{"compound": "wurtzite aluminium nitride", "system": "H–N complex (Hᵢ–Nᵢ), charge -1, spin 1/2, about Cs symmetry, nucleus: Al with 5 N at 1.93 to 2.00 Å, 1.93 Å from the atom with the most spin", "method": "PBEsol on HSE06 geometries", "remark": "this charge is never the stable one", "²⁷Al quadrupolar coupling constant [MHz]": -3.94, "Voronoi spin population of the atom [electrons]": 0.016}
{"compound": "α-aluminium oxide", "system": "Ge dopant on an Al site, charge 0, spin 1/2, about C3 symmetry, nucleus: Al with 6 O at 1.84 to 1.99 Å, 3.46 Å from the atom with the most spin, mean of 3 alike", "method": "PBEsol on HSE06 geometries", "remark": "this charge is never the stable one", "²⁷Al quadrupolar coupling constant [MHz]": -3.07, "Voronoi spin population of the atom [electrons]": 0.002}